First-principles data

[DFT-HSE06] rutile titanium(IV) oxide, iron replacing titanium, charge +2, spin 2, about Cs symmetry, nucleus: Ti with 6 O at 1.86 to 2.08 Å, 2.98 Å from the atom with the most spin (remark: not checked against measurements): ⁴⁷Ti quadrupolar coupling constant = 17.4 MHz, η_EFG = 0.71
[r2SCAN on HSE06 geometries] antiferrodistortive strontium titanium trioxide, oxygen–titanium divacancy, charge -1, spin 1/2, on the O site with 4 Sr and 2 Ti at a mean 2.49 Å, about C1 symmetry, nucleus: Ti with 6 O at 1.85 to 2.08 Å, 3.94 Å from the atom with the most spin (remark: this charge is never the stable one; some of the distortion may be the host's own): ⁴⁷Ti quadrupolar coupling constant = 7.01 MHz, site spin magnetisation (Voronoi-cell integration) = -0.005 electrons